First-principles data

compound & symmetry & theory & result \\
\hline
CePdSb & P63/mmc & r2SCAN & energy of formation -1.19 eV per atom \\
tetragonal Sc2Cu3Ag & P4mm & r2SCAN & volume 15.8 Å³ per atom \\
monoclinic Pb2InBr5 & P21/c & HSE06 & calculated least direct gap 3.08 eV; calculated band gap with spin-orbit coupling 2.63 eV; calculated least direct gap with spin-orbit coupling 2.63 eV \\
monoclinic Ca3Si4P6 & P21/m & r2SCAN & gap slope with pressure -33.0 meV/GPa; calculated gap slope with log volume 1.93 eV; calculated least direct gap slope with log volume 1.82 eV; hydrostatic bulk modulus 58.3 GPa \\
orthorhombic Pd3PtGe2 & Ibam & r2SCAN & interband ε2 (0.5 eV) 33; interband ε2 (0.75 eV) 33; interband ε2 (1 eV) 37; interband ε2 (1.25 eV) 37; interband ε2 (1.5 eV) 35; interband ε2 (2 eV) 23 \\
monoclinic CsSr2YBr8 & P2/m & r²SCAN+rVV10 & energy above hull 97 meV/atom; cohesive energy 3.94 eV/atom; density 3.75 g/cm³ \\
monoclinic LaDy3S6 & P21/m & r2SCAN & hole mass (at 31° from c) 0.34 m_e; hole mass (along b) 1.2 m_e; hole mass (at 31° from the normal to the bc plane) 1.7 m_e \\
monoclinic MnPd6Cu3 & P21/m & r2SCAN & mean Bader basin volume (Mn) 11.0 Å³; mean Bader basin volume (Pd) 15.8 Å³; mean Bader basin volume (Cu) 11.1 Å³ \\
hexagonal La6CoGa2 & P-62m & r2SCAN & energy of formation -0.29 eV per atom \\
monoclinic Sc3Cu2Ge4 & C2/m & r2SCAN & elastic constant (C46) 2.4 GPa \\
RbZn4P3 & P4/mmm & r2SCAN & shear modulus 25.5 GPa; Young's modulus 64.0 GPa; Poisson ratio 0.25; density 4.43 g/cm³; hydrostatic bulk modulus 41.3 GPa; universal anisotropy index 1.0 \\
tetragonal Ca4ScSe5 & I4/mmm & r²SCAN+rVV10 & electrons per atom (filled shells, Sc 3d) 1.8; band centre from the Fermi level (filled shells, Sc 3d) -2.98 eV; electrons per atom (filled shells, Se 4p) 5.3; band centre from the Fermi level (filled shells, Se 4p) -4.29 eV \\
LaRhAuAl2 & P4/nmm & r2SCAN & calculated band gap with spin-orbit coupling 0.00 eV \\
trigonal La2Ag6In & P-3m1 & r2SCAN & electrons per atom (filled shells, La 5d) 2.2; band centre from the Fermi level (filled shells, La 5d) -2.12 eV; electrons per atom (filled shells, La 4f) 0.1; band centre from the Fermi level (filled shells, La 4f) -1.90 eV; electrons per atom (filled shells, Ag 4d) 9.8; band centre from the Fermi level (filled shells, Ag 4d) -4.96 eV \\
orthorhombic Ti3Nb2Ir & Cmmm & r2SCAN & mean Bader basin volume (Ti) 10.9 Å³; mean Bader basin volume (Nb) 20.7 Å³; mean Bader basin volume (Ir) 24.1 Å³ \\
tetragonal NiAuGa2Te4 & I-4 & r²SCAN+rVV10 & calculated band gap 0.00 eV \\
monoclinic Eu3(BO3)2 & C2/c & r2SCAN & gap slope with pressure 18.9 meV/GPa; calculated gap slope with log volume -1.42 eV; calculated least direct gap slope with log volume -1.42 eV; log moment slope with log volume 0.01; hydrostatic bulk modulus 74.9 GPa \\
Li4RhOsO6 & C2 & r2SCAN & sizes of spin moments (with spin-orbit coupling, Os) 1.33 μB \\
SrBe2Si2O7 & Pmn21 & r2SCAN & volume 10.7 Å³ per atom \\
NaLaBr4 & P2/c & r²SCAN+rVV10 & field gradient Vzz (Na) -0.21 ×10²¹ V/m²; field gradient's asymmetry (Na) 0.41; quadrupole coupling size (Na) 0.531 MHz; highest NQR line (Na) 0.273 MHz; field gradient Vzz (La) -5.31 ×10²¹ V/m²; field gradient's asymmetry (La) 0.23 \\
Cu5Al2Si & Pbam & r2SCAN & plasma frequency 6.04 eV; rms Fermi velocity 7.86 ×10⁵ m/s; resistivity times mean free path 12.0 ×10⁻¹⁶ Ω m²; lowest plasma frequency 5.53 eV; highest plasma frequency 6.31 eV; resistivity times mean free path along best axis 10.8 ×10⁻¹⁶ Ω m² \\
monoclinic LiBa2ReN4 & P21/m & GW (G₀W₀@r²SCAN) & calculated band gap 3.19 eV \\
orthorhombic Ag3SnCl8 & C222 & r²SCAN+rVV10 & states at the Fermi level per eV per atom of its element (Ag 4d) 0.76; states at the Fermi level per eV per atom of its element (Sn 5s) 0.001; states at the Fermi level per eV per atom of its element (Sn 5p) 0.005; states at the Fermi level per eV per atom of its element (Cl 3p) 0.34 \\
SrCa4La & P4/mmm & r2SCAN & nearest neighbours (Ca–La) 3.82 Å; nearest neighbours (Ca–Ca) 3.90 Å; nearest neighbours (Sr–Sr) 4.05 Å \\